Simulation summary

crystal & space group & functional & result \\
\hline
Zr3Sn8O22 & P-1 & DFT (r2SCAN) & computed energy gap 3.13 eV \\
orthorhombic Zr2Ir2Zn & Immm & DFT (r2SCAN) & enthalpy of formation -0.79 eV per atom \\